Crystal & Case & Functional & Remark & Result \\
\hline
dissociation of adsorbed CH2CHCH into adsorbed CHCHCH and H on Si/Ti-terminated C54 TiSi2(131) (a < b < c setting) & - & RPBE//rev-vdW-DF2 & - & activation energy from the adsorbed reactant 0.84 eV \\
reaction SiN(CH2CH(CH3)(O))(CH3)2* → dmap* + Si* on Ni(111) & dmap: 1-dimethylamino-2-propoxide & RPBE//rev-vdW-DF2 & - & activation energy from the adsorbed reactant 0.18 eV \\
reaction Ir(EtCp)(cod)* → Ir(EtCp)* + cod* on Ir(211) precovered with 7.7 O per nm² & 1.82 nm² cell, cod: 1,5-cyclooctadiene & r2SCAN+rVV10//rev-vdW-DF2 & the same calculation in rev-vdW-DF2 missed its lab check on clean surfaces' barriers & activation energy from the adsorbed reactant 1.27 eV \\
dissociation of adsorbed Hf(NH)I3 into adsorbed Hf(NH)I2 and I on the Hf/N-terminated HfN(100) surface & - & r2SCAN+rVV10//rev-vdW-DF2 & the same calculation in rev-vdW-DF2 missed its lab check & activation energy from the adsorbed reactant 0.66 eV \\
reaction MoH2(EtCp)2* → MoH(EtCp)2* + H* on Mo(110) precovered with 1.7 (EtCp) per nm² & 1.75 nm² cell & RPBE//rev-vdW-DF2 & an adsorbate's ring lies on the surface, and has nearly left its metal & activation energy from the adsorbed reactant 0.12 eV \\
dissociation of adsorbed Ni(CH2CHCH2)2 into adsorbed Ni(CH2CHCH2)(CH2CHCH) and H on Ni/Si-terminated NiSi(111) at a preadsorbed Si coverage of 2.6 nm⁻² & 1.16 nm² cell & RPBE//rev-vdW-DF2 & the barrier may be too low, as DFT didn't follow the whole path & activation energy from the adsorbed reactant 1.32 eV; apparent activation barrier, referenced to the gas-phase reactant 0.89 eV \\
reaction TaH2(NH3)Cp2* → TaH2(NH2)Cp2* + H* on N-terminated ε-TaN(10-11) & - & rev-vdW-DF2 & this method missed its lab check; an adsorbate's ring lies on the surface, and has nearly left its metal; the saddle is mainly another motion than the bond's breaking & activation energy from the adsorbed reactant 1.51 eV \\
the reaction AlH3(N(CH3)3)* → AlH2(N(CH3)3)* + H* on Al-terminated Al3Ti(110) precovered with 15.0 F per nm² & 1.4 nm² cell & optB88-vdW//rev-vdW-DF2 & the same calculation in rev-vdW-DF2 missed its lab check on clean surfaces' barriers; the surface itself rearranges; the layer rearranges into a lower form than its reference; an adsorbed state may be short-lived; it may split as it lands; the layer has a lower arrangement that the search missed; the barrier may be far too high, as the path may not begin at the reactant's lowest pose; counts from the reactant's rearranged layer; the top may be too high, as its layer is in a higher form than the reactant's; may include a further rebuilding of the surface & activation energy from the adsorbed reactant 1.01 eV \\
transfer of the cyclo[C(CH2)CHCHCHCH] ligand from Rh(cyclo[C(CH2)CHCHCHCH])(chd)* to the Rh(100) surface, leaving Rh(chd)* & chd: 1,3-cyclohexadiene & optB88-vdW//rev-vdW-DF2 & the same calculation in rev-vdW-DF2 missed its lab check; an adsorbate's ring lies on the surface, and has nearly left its metal & activation energy from the adsorbed reactant 0.21 eV \\
decomposition of SiHI2* to SiHI* and I* on the Sc/Si-terminated (010) surface of ScSi indexed with c < a < b & - & r2SCAN+rVV10//rev-vdW-DF2 & the same calculation in rev-vdW-DF2 missed its lab check; the saddle has no imaginary mode on a rigid slab; a reactant or product has no intact minimum; further bonds break past the saddle & activation energy from the adsorbed reactant 0.01 eV \\
dissociation of adsorbed CO2 into adsorbed CO and O on the Al/Ru-terminated RuAl(110) surface & - & optB88-vdW//rev-vdW-DF2 & the same calculation in rev-vdW-DF2 missed its lab check & activation energy from the adsorbed reactant 0.08 eV; apparent activation barrier, referenced to the gas-phase reactant -0.57 eV \\
reaction SiH2Cl2* → SiHCl2* + H* on Si-terminated MnP-type RhSi(011) (axes b < a < c) precovered with 4.4 PF3 per nm² & 1.58 nm² cell & rev-vdW-DF2 & this method missed its lab check on clean surfaces' barriers & activation energy from the adsorbed reactant 0.45 eV; E_a,rev (from separately adsorbed products) 0.58 eV; apparent activation barrier, referenced to the gas-phase reactant 0.14 eV \\